Calculated properties

DFT-PBEsol predicts that Ti9Al4Ga2 [Cm] has a cell volume per atom of 15.9 Å^3/atom.

SOGGA gives Pt2CuAgBi4 [P2/m] a cell volume per atom of 22.5 Å^3/atom.

DFT (r2SCAN) gives In2AlGaSe4 [P1] a cell volume per atom of 27.9 Å^3/atom.

SevenNet-l3i5 (machine-learned potential) gives CaAgO2 [C2/m] a cell volume per atom of 13.9 Å^3/atom.